Simulation summary

1. NbHS₂ (space group P6₃/mmc, no. 194): r2SCAN+D4 net spin moment 0.00 μB/atom
2. LiB₃N₃I (space group P3, no. 143): rev-vdW-DF2 net spin moment 0.00 μB/atom
3. PbSe (space group Cmcm): rev-vdW-DF2 net spin moment 0.00 μB/atom
4. Na₂SrPb₂Te₄ (space group R-3m, no. 166): r2SCAN meta-GGA net spin moment 0.00 μB/atom
5. LiHg₂Zn (space group Cmcm, no. 63): r2SCAN meta-GGA net spin moment 0.00 μB/atom
6. KNi₃Bi₅ (space group P6mm, no. 183): r2SCAN meta-GGA net spin moment 0.00 μB/atom
7. Bi₂O₂Se (space group P-3, no. 147): r2SCAN meta-GGA net spin moment 0.00 μB/atom
8. KGe₅As₅P₂ (space group C2/m, no. 12): r2SCAN+rVV10 net spin moment 0.00 μB/atom
9. LaH4 (space group I4/mmm): r2SCAN+rVV10 net spin moment 0.00 μB/atom
10. HgIF (space group Cmc2₁, no. 36): r2SCAN+D4 net spin moment 0.00 μB/atom
11. GaSiS (space group R-3m): r2SCAN+rVV10 net spin moment 0.00 μB/atom
12. BaCuGe (space group P-6m2, no. 187): r2SCAN meta-GGA net spin moment 0.00 μB/atom
13. Mg₂Ir₂SbAs (space group P-4m2, no. 115): r2SCAN meta-GGA net spin moment 0.00 μB/atom
14. Ca2GaSn (space group Amm2): r2SCAN meta-GGA net spin moment 0.00 μB/atom
15. Zr₆ZnN (space group R-3, no. 148): r2SCAN meta-GGA (remark: the magnetic order is undecided) net spin moment 0.15 μB/atom
16. Ca₃SnH₂ (space group Cmcm, no. 63): HSE06 hybrid DFT net spin moment 0.00 μB/atom
17. PaO₂(IO₃) (space group Pmn2₁, no. 31): r2SCAN meta-GGA net spin moment 0.00 μB/atom
18. CuCdGeSi2As5 (space group P1): HSE06 hybrid DFT net spin moment 0.00 μB/atom
19. K2MgSnI6 (space group P312): r2SCAN+rVV10 net spin moment 0.00 μB/atom
20. Bi₂Ir₂O₇ (space group Fd-3m, no. 227): r2SCAN meta-GGA net spin moment 0.00 μB/atom
21. Zn4Ti3Mo3O16 (space group Pmc21): r2SCANh net spin moment 0.00 μB/atom
22. K₂SnH₂S₃ (space group P1, no. 1): r2SCAN+rVV10 net spin moment 0.00 μB/atom
23. HgIn₂Se₄ (space group I-4, no. 82): r2SCAN meta-GGA net spin moment 0.00 μB/atom
24. KScI₃ (space group P6₃/mmc, no. 194): r2SCAN+rVV10 net spin moment 0.00 μB/atom